With r2SCAN meta-GGA, we obtain for hexagonal NiCu (P-6m2) a worst-axis ρ0λ of 10.5 ×10⁻¹⁶ Ω m².